Simulation summary

compound & space group & case & method & result \\
\hline
CrMo$_{2}$Nb$_{3}$C$_{2}$N$_{4}$ & Cm & - & PBEsol & atomic volume 10.1 Å³ per atom \\
Cu$_{2}$MgSiS$_{3}$Se & Cm & Br incorporated on the S sublattice (site 2 of 2), substitution level 1/12 & PBEsol & total spin moment per cell 1 μ_B; highest spin magnetic moment among all atomic sites 0.230 μ_B \\
Cu$_{4}$Pd$_{4}$Mn & - & (110)-oriented film, film thickness ~11 Å, plane indexed on the ordered lattice, Au replacing the outermost Cu atoms & r2SCAN & theoretical VBM–CBM gap 0.00 eV \\
Mg3Pt4Zn & Fmmm & - & PBEsol & DOS near E$_{F}$ (about ±0.4 eV) 0.227 states/eV per atom \\